wurtzite ZnO, substitutional Mo impurity at the Zn site, charge +3, spin 1/2, about Cs symmetry, nucleus: Zn with 4 O at 1.90 to 2.20 Å, 3.12 Å from the atom with the most spin, mean of 2 alike | HSE06 (remark: the isotropic part lacks core polarization) | principal component of A(⁶⁷Zn) with the smallest absolute value: 13.8 MHz | intermediate-magnitude principal value of the ⁶⁷Zn hyperfine tensor: 13.9 MHz | zinc-67 hyperfine interaction along the principal axis of strongest coupling: 15.1 MHz